Relaxed structures from a DFT study of Au on Al's site at the 1/2⟨110⟩ 60° dislocation in Al (Fm-3m)

They can include metastable forms and reference structures, such as a clean host or a free molecule. Learned potentials proposed many of the starting structures, and made any amorphous part.

The defect in the dipole's cell (Al629Au), relaxed in PBEsol with the first 423 atoms held:
630
Lattice="43.3893 0 -0.7098 1.2841 27.7781 0.7352 0 0 8.5178" pbc="T T T"
Al 25.912 0.876 -0.267
Al 20.826 1.059 -0.305
Al 42.283 10.453 -0.291
Al 39.009 12.646 -0.262
Al 30.989 0.85 -0.162
Al 27.617 3.15 -0.191
Al 22.583 3.271 -0.233
Al 24.313 5.518 -0.17
Al 40.767 8.048 -0.192
Al 37.442 10.248 -0.186
Al 36.067 0.99 -0.058
Al 32.639 3.179 -0.118
Al 37.671 3.33 -0.068
Al 29.294 5.449 -0.14
Al 34.268 5.519 -0.109
Al 39.254 5.678 -0.104
Al 35.867 7.873 -0.133
Al 41.154 1.187 -0.003
Al 42.734 3.523 -0.03
Al 2.209 8.272 0.344
Al 3.698 10.674 0.251
Al 0.896 5.864 0.652
Al 35.736 26.431 0.666
Al 2.873 1.386 0.794
Al 4.491 3.717 0.83
Al 39.265 24.295 0.781
Al 44.328 24.488 0.819
Al 40.845 26.63 0.753
Al 41.233 19.77 0.943
Al 42.745 22.14 0.854
Al 8.019 1.49 0.991
Al 42.991 15.171 1.014
Al 39.718 17.365 1.043
Al 23.372 0.953 1.127
Al 18.273 1.177 1.109
Al 13.153 1.408 1.09
Al 9.747 3.768 1.118
Al 6.125 5.994 1.135
Al 41.42 12.756 1.096
Al 28.449 0.841 1.194
Al 25.104 3.194 1.203
Al 20.053 3.373 1.179
Al 14.944 3.61 1.175
Al 21.814 5.596 1.242
Al 43.195 8.152 1.166
Al 39.868 10.345 1.187
Al 33.527 0.907 1.316
Al 30.129 3.143 1.265
Al 35.153 3.246 1.332
Al 26.805 5.466 1.262
Al 31.78 5.468 1.298
Al 36.758 5.592 1.316
Al 16.768 5.804 1.251
Al 41.759 5.77 1.322
Al 11.492 6.012 1.274
Al 18.676 8.045 1.302
Al 38.322 7.954 1.264
Al 13.914 8.303 1.338
Al 38.609 1.086 1.392
Al 40.196 3.424 1.367
Al 9.278 8.399 1.398
Al 15.6 10.571 1.396
Al 10.841 10.766 1.463
Al 12.485 13.056 1.479
Al 14.131 15.335 1.505
Al 9.285 15.421 1.545
Al 15.8 17.611 1.541
Al 2.543 26.828 1.519
Al 4.59 8.361 1.597
Al 6.091 10.733 1.584
Al 7.673 13.087 1.55
Al 4.438 15.35 1.617
Al 1.169 17.57 1.647
Al 6.042 17.709 1.586
Al 10.927 17.733 1.557
Al 2.744 19.945 1.594
Al 12.593 20.028 1.586
Al 7.667 20.05 1.58
Al 4.342 22.299 1.57
Al 14.298 22.302 1.631
Al 9.317 22.37 1.6
Al 5.97 24.639 1.578
Al 7.621 26.969 1.622
Al 2.851 12.971 1.67
Al 16.026 24.549 1.694
Al 10.992 24.67 1.651
Al 12.698 26.944 1.728
Al 1.298 10.569 1.763
Al 17.784 26.762 1.766
Al 1.9 3.621 2.147
Al 38.295 26.529 2.14
Al 0.314 1.288 2.159
Al 3.465 5.945 2.217
Al 36.709 24.197 2.152
Al 41.802 24.394 2.223
Al 43.389 26.731 2.198
Al 5.437 1.463 2.298
Al 43.678 19.864 2.326
Al 40.24 22.048 2.268
Al 7.12 3.751 2.441
Al 43.83 12.869 2.449
Al 42.132 17.473 2.403
Al 20.826 1.059 2.534
Al 15.714 1.298 2.523
Al 10.59 1.477 2.476
Al 42.283 10.453 2.548
Al 40.58 15.061 2.495
Al 25.912 0.876 2.572
Al 27.617 3.15 2.649
Al 22.583 3.271 2.606
Al 17.508 3.488 2.596
Al 12.357 3.721 2.583
Al 40.767 8.048 2.648
Al 39.009 12.646 2.577
Al 30.989 0.85 2.677
Al 32.639 3.179 2.722
Al 29.294 5.449 2.7
Al 24.312 5.518 2.669
Al 34.268 5.519 2.73
Al 19.304 5.694 2.663
Al 39.254 5.678 2.736
Al 14.176 5.92 2.684
Al 8.78 6.023 2.666
Al 35.867 7.873 2.706
Al 16.274 8.166 2.736
Al 37.442 10.248 2.653
Al 36.067 0.99 2.781
Al 41.154 1.187 2.837
Al 37.671 3.33 2.771
Al 42.734 3.523 2.809
Al 11.592 8.408 2.785
Al 17.988 10.436 2.791
Al 13.221 10.698 2.846
Al 6.946 8.365 2.88
Al 8.466 10.761 2.934
Al 14.886 12.964 2.875
Al 10.078 13.096 2.929
Al 16.541 15.235 2.907
Al 11.711 15.399 2.942
Al 5.264 13.044 3.023
Al 6.861 15.402 2.995
Al 3.602 17.651 3.031
Al 8.484 17.739 2.988
Al 13.367 17.689 2.969
Al 5.204 20.01 3.003
Al 15.051 19.967 3.008
Al 10.131 20.057 3.002
Al 1.852 22.226 2.984
Al 6.83 22.35 3.002
Al 11.806 22.353 3.037
Al 3.457 24.572 2.968
Al 8.481 24.676 3.034
Al 5.082 26.911 2.983
Al 3.698 10.674 3.091
Al 2.017 15.271 3.087
Al 16.796 22.224 3.058
Al 18.557 24.448 3.121
Al 13.506 24.626 3.097
Al 10.161 26.978 3.105
Al 2.209 8.272 3.184
Al 20.337 26.644 3.191
Al 15.237 26.868 3.173
Al 0.896 5.864 3.491
Al 35.736 26.431 3.505
Al 2.873 1.386 3.633
Al 39.265 24.295 3.62
Al 40.845 26.63 3.592
Al 4.491 3.717 3.669
Al 42.745 22.14 3.694
Al 44.328 24.488 3.658
Al 8.019 1.49 3.83
Al 41.233 19.77 3.782
Al 18.273 1.177 3.948
Al 13.153 1.408 3.929
Al 41.42 12.756 3.935
Al 42.991 15.171 3.853
Al 39.718 17.365 3.882
Al 28.449 0.841 4.033
Al 23.372 0.953 3.966
Al 25.104 3.194 4.042
Al 20.053 3.373 4.018
Al 14.944 3.61 4.014
Al 9.747 3.768 3.958
Al 6.125 5.994 3.974
Al 43.195 8.152 4.005
Al 39.868 10.345 4.027
Al 30.129 3.143 4.105
Al 26.805 5.466 4.102
Al 31.78 5.468 4.137
Al 21.814 5.596 4.082
Al 16.768 5.804 4.09
Al 11.492 6.012 4.114
Al 18.676 8.045 4.142
Al 38.322 7.954 4.104
Al 33.527 0.907 4.155
Al 38.609 1.086 4.231
Al 35.153 3.246 4.171
Al 40.196 3.424 4.206
Al 36.758 5.592 4.155
Al 41.759 5.77 4.161
Al 13.914 8.303 4.177
Al 9.278 8.399 4.238
Al 15.6 10.571 4.235
Al 10.841 10.766 4.302
Al 12.485 13.056 4.318
Al 14.131 15.335 4.344
Al 4.59 8.361 4.436
Al 6.091 10.733 4.423
Al 7.673 13.087 4.389
Al 9.285 15.421 4.384
Al 15.8 17.611 4.38
Al 6.042 17.709 4.425
Al 10.927 17.733 4.397
Al 2.744 19.945 4.433
Al 12.593 20.028 4.425
Al 7.667 20.05 4.419
Al 4.342 22.299 4.409
Al 9.317 22.37 4.44
Al 5.97 24.639 4.417
Al 2.543 26.828 4.358
Al 2.851 12.971 4.509
Al 4.438 15.35 4.456
Al 1.169 17.57 4.487
Al 14.298 22.302 4.47
Al 16.026 24.549 4.533
Al 10.992 24.67 4.49
Al 7.621 26.969 4.461
Al 1.298 10.569 4.602
Al 17.784 26.762 4.605
Al 12.698 26.944 4.567
Al 0.314 1.288 4.998
Al 1.9 3.621 4.986
Al 36.709 24.197 4.991
Al 38.295 26.529 4.98
Al 43.389 26.731 5.037
Al 5.437 1.463 5.137
Al 3.465 5.945 5.056
Al 40.24 22.048 5.107
Al 41.802 24.394 5.062
Al 42.132 17.473 5.243
Al 43.678 19.864 5.165
Al 10.59 1.477 5.316
Al 7.12 3.751 5.281
Al 43.83 12.869 5.289
Al 40.58 15.061 5.334
Al 25.912 0.876 5.411
Al 20.826 1.059 5.374
Al 15.714 1.298 5.362
Al 22.583 3.271 5.445
Al 17.508 3.488 5.436
Al 12.357 3.721 5.422
Al 42.283 10.453 5.387
Al 39.009 12.646 5.417
Al 30.989 0.85 5.516
Al 27.617 3.15 5.488
Al 29.294 5.449 5.539
Al 24.312 5.518 5.508
Al 19.304 5.694 5.502
Al 14.176 5.92 5.523
Al 8.78 6.023 5.506
Al 35.867 7.873 5.545
Al 40.767 8.048 5.487
Al 37.442 10.248 5.493
Al 36.067 0.99 5.62
Al 32.639 3.179 5.561
Al 37.671 3.33 5.61
Al 42.734 3.523 5.648
Al 34.268 5.519 5.57
Al 39.254 5.678 5.575
Al 16.274 8.166 5.576
Al 11.592 8.408 5.624
Al 17.988 10.436 5.63
Al 41.154 1.187 5.676
Al 6.946 8.365 5.72
Al 13.221 10.698 5.685
Al 14.886 12.964 5.714
Al 16.541 15.235 5.746
Al 8.466 10.761 5.773
Al 10.078 13.096 5.768
Al 6.861 15.402 5.835
Al 11.711 15.399 5.781
Al 8.484 17.739 5.827
Al 13.367 17.689 5.809
Al 5.204 20.01 5.842
Al 15.051 19.967 5.847
Al 10.131 20.057 5.841
Al 1.852 22.226 5.823
Al 6.83 22.35 5.841
Al 3.457 24.572 5.807
Al 5.082 26.911 5.823
Al 3.698 10.674 5.93
Al 5.264 13.044 5.863
Al 2.017 15.271 5.926
Al 3.602 17.651 5.871
Al 16.796 22.224 5.897
Al 11.806 22.353 5.877
Al 13.506 24.626 5.936
Al 8.481 24.676 5.873
Al 10.161 26.978 5.945
Al 2.209 8.272 6.023
Al 18.557 24.448 5.96
Al 20.337 26.644 6.031
Al 15.237 26.868 6.012
Al 0.896 5.864 6.33
Al 35.736 26.431 6.344
Al 40.845 26.63 6.432
Al 2.873 1.386 6.472
Al 4.491 3.717 6.508
Al 42.745 22.14 6.533
Al 39.265 24.295 6.459
Al 44.328 24.488 6.497
Al 41.233 19.77 6.622
Al 8.019 1.49 6.669
Al 42.991 15.171 6.692
Al 39.718 17.365 6.722
Al 23.372 0.953 6.806
Al 18.273 1.177 6.787
Al 13.153 1.408 6.769
Al 9.747 3.768 6.797
Al 6.125 5.994 6.814
Al 43.195 8.152 6.845
Al 41.42 12.756 6.775
Al 28.449 0.841 6.873
Al 30.129 3.143 6.944
Al 25.104 3.194 6.882
Al 20.053 3.373 6.858
Al 14.944 3.61 6.853
Al 26.805 5.466 6.941
Al 21.814 5.596 6.921
Al 16.768 5.804 6.929
Al 38.322 7.954 6.943
Al 39.868 10.345 6.866
Al 33.527 0.907 6.995
Al 35.153 3.246 7.01
Al 40.196 3.424 7.046
Al 31.78 5.468 6.976
Al 36.758 5.592 6.995
Al 41.759 5.77 7
Al 11.493 6.012 6.953
Al 18.676 8.045 6.981
Al 13.914 8.303 7.016
Al 38.609 1.086 7.071
Al 9.278 8.399 7.077
Al 15.6 10.571 7.074
Al 10.841 10.766 7.142
Al 7.673 13.087 7.228
Al 12.485 13.056 7.157
Al 14.131 15.335 7.183
Al 9.285 15.421 7.223
Al 15.8 17.611 7.219
Al 10.927 17.733 7.236
Al 4.342 22.299 7.248
Al 2.543 26.828 7.197
Al 4.59 8.361 7.275
Al 6.091 10.733 7.262
Al 2.851 12.971 7.348
Al 4.438 15.35 7.295
Al 1.169 17.57 7.326
Al 6.042 17.709 7.265
Al 2.744 19.945 7.273
Al 12.593 20.028 7.264
Al 7.667 20.05 7.258
Al 14.298 22.302 7.31
Al 9.317 22.37 7.279
Al 5.97 24.639 7.256
Al 10.992 24.67 7.33
Al 7.621 26.969 7.301
Al 1.298 10.569 7.442
Al 16.026 24.549 7.372
Al 17.784 26.762 7.445
Al 12.698 26.944 7.406
Al 0.314 1.288 7.838
Al 1.9 3.621 7.826
Al 36.709 24.197 7.831
Al 38.295 26.529 7.819
Al 3.465 5.945 7.895
Al 40.24 22.048 7.947
Al 41.802 24.394 7.901
Al 43.389 26.731 7.876
Al 5.437 1.463 7.977
Al 43.678 19.864 8.005
Al 7.12 3.751 8.12
Al 43.83 12.869 8.128
Al 42.132 17.473 8.082
Al 15.714 1.298 8.202
Al 10.59 1.477 8.155
Al 40.58 15.061 8.174
Al 17.508 3.488 8.275
Al 12.357 3.721 8.262
Al 19.304 5.694 8.341
Al 8.78 6.023 8.345
Al 14.176 5.92 8.362
Al 16.274 8.166 8.415
Al 11.592 8.408 8.464
Al 17.988 10.436 8.47
Al 13.221 10.698 8.524
Al 6.946 8.365 8.559
Al 8.466 10.761 8.613
Al 14.886 12.964 8.553
Al 10.078 13.096 8.607
Al 16.541 15.235 8.586
Al 11.711 15.399 8.621
Al 13.367 17.689 8.648
Al 3.457 24.572 8.647
Al 5.264 13.044 8.702
Al 6.861 15.402 8.674
Al 3.602 17.651 8.71
Al 8.484 17.739 8.667
Al 5.204 20.01 8.681
Al 15.051 19.967 8.687
Al 10.131 20.057 8.68
Al 1.852 22.226 8.663
Al 16.796 22.224 8.737
Al 6.83 22.35 8.681
Al 11.806 22.353 8.716
Al 8.481 24.676 8.713
Al 5.082 26.911 8.662
Al 2.017 15.271 8.766
Al 18.557 24.448 8.8
Al 13.506 24.626 8.776
Al 10.161 26.978 8.784
Al 20.337 26.644 8.87
Al 15.237 26.868 8.852
Al 34.177 12.466 -0.158
Al 26.018 7.789 -0.127
Al 30.945 7.765 -0.121
Al 21.109 7.94 -0.125
Al 27.685 10.083 -0.1
Al 32.57 10.108 -0.128
Al 22.811 10.209 -0.081
Al 29.327 12.394 -0.088
Al 30.955 14.714 -0.097
Al 24.476 12.475 -0.046
Al 26.123 14.741 -0.025
Al 29.316 19.44 0.074
Al 24.689 19.533 0.131
Al 27.142 21.809 0.191
Al 23.668 24.212 0.29
Al 32.487 21.818 0.352
Al 28.868 24.061 0.352
Al 25.457 26.416 0.375
Al 30.594 26.33 0.478
Al 34.121 24.1 0.636
Al 37.715 21.954 0.81
Al 38.171 14.95 1.141
Al 36.398 19.55 1.112
Al 36.595 12.548 1.212
Al 34.912 17.146 1.205
Al 28.48 7.759 1.297
Al 33.408 7.807 1.297
Al 23.559 7.854 1.291
Al 25.246 10.127 1.33
Al 30.129 10.073 1.308
Al 35.009 10.167 1.267
Al 31.755 12.412 1.301
Al 33.354 14.77 1.273
Al 20.392 10.316 1.352
Al 26.904 12.418 1.353
Al 22.07 12.589 1.393
Al 17.279 12.838 1.433
Al 28.54 14.703 1.366
Al 23.736 14.863 1.422
Al 30.137 17.053 1.352
Al 31.648 19.44 1.422
Al 18.938 15.111 1.467
Al 25.396 17.134 1.452
Al 20.623 17.384 1.509
Al 27.009 19.435 1.529
Al 22.335 19.657 1.567
Al 17.502 19.881 1.587
Al 24.437 21.904 1.622
Al 19.306 22.126 1.64
Al 29.838 21.808 1.652
Al 26.257 24.105 1.721
Al 21.102 24.334 1.706
Al 28.022 26.347 1.829
Al 22.895 26.524 1.779
Al 31.497 24.068 1.877
Al 33.175 26.358 2.005
Al 35.147 21.873 2.089
Al 38.804 19.665 2.423
Al 37.312 17.25 2.536
Al 35.761 14.849 2.629
Al 26.017 7.79 2.714
Al 30.945 7.768 2.719
Al 21.109 7.94 2.713
Al 27.685 10.079 2.739
Al 32.57 10.107 2.712
Al 34.176 12.467 2.679
Al 30.937 14.733 2.737
Al 32.523 17.081 2.71
Al 34.015 19.457 2.699
Al 22.812 10.21 2.758
Al 29.332 12.383 2.752
Al 24.482 12.485 2.792
Al 19.671 12.707 2.832
Al 26.127 14.761 2.822
Al 27.766 17.061 2.827
Al 21.331 14.981 2.865
Al 23.007 17.252 2.906
Al 18.221 17.506 2.947
Al 29.32 19.426 2.906
Al 24.692 19.516 2.974
Al 19.934 19.775 3.001
Al 27.112 21.819 3.04
Al 21.843 22.019 3.051
Al 23.668 24.211 3.13
Al 32.493 21.824 3.192
Al 28.865 24.058 3.192
Al 25.458 26.413 3.213
Al 30.594 26.329 3.316
Al 34.121 24.102 3.474
Al 37.713 21.953 3.65
Al 38.171 14.95 3.98
Al 34.913 17.144 4.045
Al 36.398 19.546 3.953
Al 28.481 7.761 4.137
Al 33.408 7.808 4.136
Al 23.559 7.852 4.131
Al 30.13 10.073 4.147
Al 35.01 10.167 4.106
Al 31.757 12.415 4.139
Al 36.595 12.547 4.051
Al 33.35 14.769 4.111
Al 25.245 10.131 4.168
Al 20.391 10.313 4.191
Al 26.905 12.416 4.193
Al 22.071 12.587 4.232
Al 28.535 14.725 4.199
Al 30.137 17.057 4.193
Al 17.28 12.84 4.272
Al 23.724 14.858 4.262
Al 18.941 15.114 4.307
Al 25.393 17.123 4.296
Al 20.622 17.385 4.349
Al 31.657 19.447 4.257
Al 27.013 19.412 4.37
Al 22.334 19.661 4.41
Al 17.502 19.881 4.427
Al 29.828 21.801 4.487
Al 24.429 21.901 4.465
Al 19.306 22.127 4.479
Al 21.102 24.334 4.546
Al 26.253 24.101 4.564
Al 22.895 26.524 4.618
Al 31.495 24.066 4.716
Al 28.02 26.344 4.666
Al 33.174 26.356 4.843
Al 35.147 21.873 4.927
Al 38.804 19.665 5.263
Al 37.312 17.25 5.376
Al 34.176 12.467 5.52
Al 35.761 14.849 5.466
Al 32.524 17.08 5.547
Al 34.016 19.457 5.539
Al 26.017 7.789 5.552
Al 30.944 7.767 5.558
Al 21.109 7.94 5.553
Al 27.685 10.079 5.579
Al 32.571 10.107 5.55
Al 22.812 10.209 5.598
Al 29.332 12.382 5.584
Al 24.481 12.483 5.633
Al 30.937 14.732 5.583
Al 26.126 14.754 5.647
Al 19.671 12.707 5.67
Al 21.33 14.981 5.708
Al 27.771 17.048 5.661
Al 23.003 17.253 5.744
Al 29.324 19.428 5.741
Al 18.22 17.506 5.788
Al 24.697 19.515 5.821
Al 19.933 19.775 5.84
Al 27.116 21.815 5.88
Al 21.841 22.019 5.894
Al 32.497 21.821 6.031
Al 28.866 24.059 6.03
Al 23.667 24.213 5.968
Al 25.457 26.413 6.052
Al 30.595 26.328 6.156
Al 34.122 24.102 6.314
Al 37.715 21.955 6.489
Al 38.171 14.951 6.819
Al 36.401 19.548 6.793
Al 35.009 10.167 6.946
Al 36.595 12.548 6.89
Al 34.913 17.146 6.886
Al 28.479 7.759 6.975
Al 33.408 7.808 6.975
Al 23.56 7.853 6.97
Al 25.247 10.127 7.006
Al 30.128 10.073 6.988
Al 20.392 10.315 7.031
Al 26.903 12.417 7.033
Al 31.754 12.412 6.979
Al 28.545 14.694 7.03
Al 33.352 14.771 6.953
Al 30.145 17.051 7.034
Al 22.07 12.588 7.07
Al 17.279 12.838 7.111
Al 23.734 14.86 7.103
Al 18.938 15.111 7.148
Al 25.388 17.119 7.131
Al 31.647 19.444 7.099
Al 20.622 17.384 7.191
Al 27.019 19.406 7.216
Al 22.334 19.657 7.248
Al 17.501 19.881 7.266
Al 29.841 21.812 7.325
Al 24.431 21.909 7.302
Al 19.305 22.127 7.319
Al 26.257 24.104 7.404
Al 21.102 24.335 7.385
Al 28.022 26.348 7.507
Al 22.895 26.524 7.458
Al 31.499 24.069 7.554
Al 33.175 26.357 7.683
Al 35.143 21.869 7.768
Al 38.806 19.665 8.103
Al 37.314 17.25 8.215
Al 35.761 14.85 8.307
Al 32.51 17.078 8.391
Al 34.007 19.452 8.378
Al 19.671 12.709 8.51
Al 21.338 14.983 8.546
Au 27.767 16.975 8.485
Al 23.022 17.253 8.584
Al 18.218 17.507 8.627
Al 19.935 19.775 8.679
Al 21.841 22.02 8.73
